When interstitial Ta in zinc-blende GaSb in F-43m is calculated with HSE06, the d$_{min}$(Ta–Ga), q = +2 is 2.76 Å, the d$_{min}$(Ta–Ga), q = +1 is 2.61 Å and the d$_{min}$(Ta–Ga), q = 0 is 2.58 Å.